Simulation summary

| crystal | symmetry | method | remark | result |
|---|---|---|---|---|
| monoclinic K2TbTmTe4 | P2/m | r²SCAN+rVV10 | 4f levels left out | calculated VBM–CBM gap 1.55 eV |
| rhombohedral SrAg4Sb2 | R-3m | DFT-r2SCAN | - | ε_2^inter(3 eV) 13; ε_2^inter(5 eV) 6.3 |
| hexagonal Ta4AuC2P | P-6m2 | DFT-r2SCAN | - | ħω_p (intraband, unscreened) 4.10 eV; minimum unscreened plasma energy over polarizations 3.31 eV; lowest plasmon energy 22.16 eV; plasmonic quality factor −ε_1/ε_2 at 633 nm 0.01; solar absorptance α_s (opaque) 42 %; T_lum (film thickness 10 nm) 23 % |
| rhombohedral Sc4Ru2CuIn | R-3m | DFT-r2SCAN | - | ε_2^inter(3 eV) 12; ε_2^inter(5 eV) 8.7 |
| X2-Er2SiO5 | C2/c | DFT-r2SCAN | - | stiffness coefficient c46 15.0 GPa |
| monoclinic C12H8Br2O2S | C2/c | r²SCAN+rVV10 | - | volume 12.2 Å³ per atom |
| rhombohedral PbAl2Sb2O7 | R32 | r²SCAN shifted to the HSE06 gap + spin-orbit coupling | - | direct absorption onset at α = 1 μm⁻¹ 4.32 eV; calculated absorption edge offset above E_g 0.62 eV; direct absorption onset at α = 10 μm⁻¹ 4.50 eV; 589 nm absorption coefficient due to k-conserving transitions 0.00 per μm; ideal solar cell efficiency for a 0.5 μm thick absorber with direct absorption only 0.0 % |
| CoIr | Cm | DFT-r2SCAN | - | DOS(E_F) 0.89 per eV per atom |
| La3Ni3Bi4 | I-43d | DFT-r2SCAN | - | ε_2^inter(3 eV) 13; ε_2^inter(5 eV) 9.2 |
| Ca2Ge2Si | C2/m | DFT-r2SCAN | - | shortest Ge–Si bond length 2.45 angstrom; shortest Ge–Ge bond length 2.46 angstrom; shortest Ca–Ge bond length 2.92 angstrom; shortest Ca–Si bond length 2.96 angstrom |
| MgMn4O8 | R-3m | r²SCAN+U | - | band-gap shift per unit pressure -7.5 meV/GPa; calculated volumetric deformation potential of the energy gap 0.73 eV; calculated logarithmic volume derivative of the minimum direct bandgap 0.71 eV; d ln M/d ln V 0.33; bulk modulus 96.9 GPa |
| HfZrZn2Ga2 | P-3m1 | DFT-r2SCAN | - | ΔE_f -0.50 eV per atom |
| CuPO4 | P21/c | DFT-r2SCAN | - | distance to the convex hull 89 meV per atom; cohesive energy 4.68 eV per atom; theoretical density 3.91 g cm⁻³ |
| tetragonal CaPdZnGe2 | I-4m2 | DFT-r2SCAN | - | DOS(E_F) 0.29 per eV per atom |
| tetragonal Ti8Pt3Ag | P4/mmm | DFT-r2SCAN | - | lightness in the CIE L*a*b* color space 83; a* (CIELAB colour) -1; colour coordinate b* 5; C* 5 |
| rhombohedral Sc4NiRh2Au | R-3m | DFT-r2SCAN | - | optical dielectric constant (real part, 633 nm) -3.5; imaginary permittivity ε″ at 633 nm 8.0 |